DFT results

Pd5Zn [C2/m, #12] by HISS → near-Fermi-level density of states (DOS, window half-width ≈ 0.4 eV) 0.714 states/eV per atom